Calculated properties

Formula	Symmetry	System	Functional	Result
HfPtNiZn	F-43m	-	DFT (LDA)	D(E) averaged from about 0.4 eV below to about 0.4 eV above EF 0.605 states/eV per atom
LaPdGeP	P4/nmm	neutral La vacancy, 32-atom cell	DFT-HSE06	D(E) averaged from about 0.4 eV below to about 0.4 eV above EF 0.395 states/eV per atom
Nb5Se4	I4/m, #87	gallium on the niobium site (7-fold site), substituted fraction x = 1/15	DFT (LDA)	D(E) averaged from about 0.4 eV below to about 0.4 eV above EF 0.543 states/eV per atom
CrFe2GaC	P4/mmm	neutral Ga-on-Fe antisite, 30-atom cell	HISS	D(E) averaged from about 0.4 eV below to about 0.4 eV above EF 0.241 states/eV per atom; spin polarization ratio near the Fermi energy -6.89 %; total spin magnetic moment of the cell 47.54 μ_B; highest spin magnetic moment among all atomic sites 2.940 μ_B
Y6BiSe5	C2/m, #12	neutral nitrogen interstitial, 36 atoms/cell	DFT (LDA)	D(E) averaged from about 0.4 eV below to about 0.4 eV above EF 0.417 states/eV per atom
Sc3RuGa2Al3	P31m	neutral Al vacancy, 27-atom cell	HISS	D(E) averaged from about 0.4 eV below to about 0.4 eV above EF 0.401 states/eV per atom
ordered Hf0.25Zr0.75Se0.25Te1.75	Pm, #6	neutral tellurium vacancy defect (site 2 of 7), 24 atoms/cell	DFT (LDA)	D(E) averaged from about 0.4 eV below to about 0.4 eV above EF 0.468 states/eV per atom
copper germanium sulphide	Imm2, #44	selenium on the sulfur site (next to 3 Cu and 1 Ge), substituted fraction x = 1/15	DFT (LDA)	D(E) averaged from about 0.4 eV below to about 0.4 eV above EF 0.154 states/eV per atom
Ti3Ni4	R-3	Y substituting for Ti, 1 in 12	DFT-HSE06	D(E) averaged from about 0.4 eV below to about 0.4 eV above EF 0.490 states/eV per atom
V2AgS4	Imm2, #44	-	DFT-r2SCAN	D(E) averaged from about 0.4 eV below to about 0.4 eV above EF 0.603 states/eV per atom
ordered Ge0.5SiSn0.5C	P63mc, #186	neutral germanium vacancy defect, 36 atoms/cell	DFT-PBEsol	D(E) averaged from about 0.4 eV below to about 0.4 eV above EF 0.140 states/eV per atom
TiNb3B4	Pmm2	Ga substituting for B (site 4 of 4), 1 in 16	OFR2	D(E) averaged from about 0.4 eV below to about 0.4 eV above EF 0.306 states/eV per atom